Calculated properties

[harmonic transition-state theory on rev-vdW-DF2] CH2C(CH)N* + O* → CHC(CH)N* + OH* on Mo(111) (remark: this method missed its lab check on barriers): log10 of the forward rate constant in s⁻¹ (200 °C, per site at unit coverages) = -2.1, log10 of the forward rate constant in s⁻¹ (300 °C, per site at unit coverages) = 0.5, log10 of the forward rate constant in s⁻¹ (400 °C, per site at unit coverages) = 2.4, log10 of the backward rate constant in s⁻¹ (300 °C, per site at unit coverages) = 3.7
[CCSD(T)//PBE0-D3(BJ)] the gas-phase reaction TaBr5 → TaBr4 + Br: bond dissociation enthalpy at 298 K = 271.6 kJ/mol
[DFT-HSE06] alpha-quartz silica, Cu at an interstitial site next to a B substitutional on Si, in its lowest form at each charge (remark: not checked against measurements): relaxation volume (charge 0) = -5.5 Å³, slope of the formation energy with tensile biaxial strain in the (001) plane (charge 0) = 4 meV/%, slope of the formation energy with tensile strain under uniaxial stress along [100] (charge 0, minimum over orientations) = -19 meV/%, slope of the formation energy with tensile strain under uniaxial stress along [100] (charge 0, maximum over orientations) = 17 meV/%
[transition-state theory on optB88-vdW//r2SCAN+rVV10] amorphous Si3N4 surface with 4.3 NH2 nm⁻² and 4.3 NH nm⁻², reaction N-H* + ZrCp(NMe2)3 → N-Zr(C5H5)(NMe2)2* + HNMe2 (ZrCp(NMe2)3 = (cyclopentadienyl)tris(dimethylamido)zirconium), 1.16 nm² cell, gas at 10 Pa (remark: r2SCAN+rVV10 missed its lab check on sticking probabilities; its edge-sharing tetrahedra may be unusually reactive; one patch of a glass that a learned potential made; the slab has a lower form): log10 of the net rate per site in s⁻¹, ignoring competing reactions (150 °C) = 4.0, log10 of the net rate per site in s⁻¹, ignoring competing reactions (250 °C) = 2.8, log10 of the net rate per site in s⁻¹, ignoring competing reactions (350 °C) = 1.7, log10 of the net rate per site in s⁻¹, ignoring competing reactions (450 °C) = 0.9
[r2SCAN+rVV10] Pca2_1 HfO2 (001) slab in vacuum (6 cation layers), polar axis c, with 1 H2O taken up on each face and 1 × (H⁺ taken off on the positive face and H⁺ added on the negative face) per 26 Å² cell (remark: not checked against measurements): effective coordination number in cation layer 1 (counted from the polarization's positive face) = 5.5, effective coordination number in cation layer 2 (counted from the polarization's positive face) = 6.8, effective coordination number in cation layer 3 (counted from the polarization's positive face) = 6.8, effective coordination number in cation layer 4 (counted from the polarization's positive face) = 6.8, effective coordination number in cation layer 5 (counted from the polarization's positive face) = 6.7, effective coordination number in cation layer 6 (counted from the polarization's positive face) = 6.3
[DFT-HSE06] Te vacancy filled by CO in a freestanding 2H-MoTe2 monolayer (remark: may be a broken-symmetry spin state; such sites, shapes and spins missed their lab check): net spin moment (charge -2) = 0.0 μB
[scalar-relativistic Hartree-Fock] isolated system of one neutral neon atom and one neutral platinum atom, lowest electronic state found, head-on collision, by centre-of-mass energy (remark: not checked against measurements; lacks spin-orbit coupling, which matters here): distance of closest approach (at 1 eV) = 2.104 Å, distance of closest approach (at 3 eV) = 1.796 Å, distance of closest approach (at 10 eV) = 1.475 Å, distance of closest approach (at 30 eV) = 1.233 Å, distance of closest approach (at 100 eV) = 0.975 Å
[r2SCAN+rVV10] bare Cu(111), HfCl4 adsorbed on a full inhibitor layer of butanethiol (bound by BuSH → C4H9S* + ½ H2; 6.1 per nm²), less one molecule per cell,, 1.48 nm² cell (remark: not checked against measurements): molecular adsorption energy (negative if bound) = -0.52 eV
[DFT-r2SCAN] amorphous In-Ga-Zn oxide (In:Ga:Zn = 1:1:4), Zn atom (bonded to 4 O; 3.81 Å from the defect) at interstitial H (charge -1; as H on metal; nearest metals Ga at 1.6 Å, In at 2.2 Å, Zn at 2.5 Å, In at 3.4 Å and Ga at 3.5 Å) (remark: not checked against measurements; a learned potential made the glass; usually not the lowest form at this charge; includes a lasting rearrangement of the glass; without the cell's charged background, about 0.2 eV higher per unit of positive charge; with the core hole its sign may differ): initial-state Zn 1s binding-energy shift (relative to its element's mean in the defect-free film) = -0.20 eV, initial-state Zn 1s binding-energy shift (relative to the same atom without the defect) = -0.04 eV
[transition-state theory on CCSD(T)//PBE0-D3(BJ)] the gas-phase reaction SiH2(NHtBu)2 + H2O → SiH2(NHtBu)(OH) + tBuNH2 (remark: not checked against measurements; the barrier from the reactants' complex may be much higher): log10 of the rate per molecule in s⁻¹ under 100 Pa of the co-reactant (200 °C) = -6.7, log10 of the rate per molecule in s⁻¹ under 100 Pa of the co-reactant (300 °C) = -5.2, log10 of the rate per molecule in s⁻¹ under 100 Pa of the co-reactant (400 °C) = -4.1
[ωB97X-D3(BJ)] gaseous IrCl4⁻, triplet, anion of: iridium tetrachloride: zero-point energy = 0.130 eV, lowest harmonic wavenumber = 26 cm-1, highest harmonic wavenumber = 371 cm-1
[r2SCAN+rVV10] hydrogenated amorphous silicon nitride (SiN:H) with 20% H (modelled as Si44N62H26), reaction Si-N + NH3 → Si-NH2 + H-N of one molecule with one Si-N bond, at one 1.71 Å bond picked as typical, with the attacked Si bonded to 4 N, and the leaving N to 3 Si at angles of 111° and 131° to the bond, before the molecule comes (remark: the glass is a bond-switching model): Bader charge of the attacked Si = 3.09 e, Bader charge of the leaving N = -2.32 e